Calculated properties

compound	theory	remark	result
adsorbed Mo atom on an isolated MoS₂ monolayer (2H polytype) with both in-plane lattice constants expanded by 4%	hybrid DFT (HSE06)	a charge is only barely stable	most stable charge with Fermi level in mid gap 1 e; highest stable charge 1 e; lowest stable charge -1 e
Al adatom on a freestanding 2H-WSe₂ monolayer	rev-vdW-DF2	-	most stable charge with Fermi level in mid gap 1 e
indium atom replacing tungsten in a free-standing 2H-WS₂ monolayer	rev-vdW-DF2	-	most stable charge with Fermi level in mid gap 0.00 e